Calculated properties

According to HSE06 hybrid DFT, an interstitial H atom near the interface of a GeO$_2$ layer on Ge(111) (1.5 Å into the amorphous GeO2 from interface 1, bonded to 1 O at charge +1, bonded to 1 O at charge -1) (remark: one site in one model; the H stays a proton, with its electrons on the stack's own atoms; this method missed its lab check) has an ε(+1/0) − E$_{VBM}$, Ge of 0.54 eV, an E$_c$ − E(+1/0), Ge of 0.12 eV, a (+1/0) charge transition level above the a-GeO$_2$ VBM of 3.88 eV, an E$_{CBM}$(a-GeO$_2$) − ε(+1/0) of 1.30 eV, an ε(0/-1) − E$_{VBM}$, Ge of 0.61 eV and an E$_c$ − E(0/-1), Ge of 0.05 eV. At the HISS level, the Ge_2O≡Ge• dangling bond with added SH, near the HfO$_2$/Ge(001) interface (0.3 Å into the Ge from interface 2, the lower (001) face of Ge against HfO2) (remark: one site in one model; one charge is only metastable; a lower structure may be missing; a nearby site is lower; a lower state of another sort isn't counted; the same calculation in HSE06 missed its lab check) shows an ε(+1/0) − E$_{VBM}$, Ge of -0.44 eV. According to r2SCAN meta-GGA, an interstitial H atom near the interface of a SiO$_2$ layer on Ge(001) (1.0 Å into the amorphous SiO2 from interface 2, bonded to 1 O at charge +1, bonded to 1 Ge at charge -1) (remark: one site in one model; one charge is only metastable; the H stays a proton, with its electrons on the stack's own atoms; the same calculation in HSE06 missed its lab check) has an ε(+1/0) − E$_{VBM}$, Ge of 0.56 eV.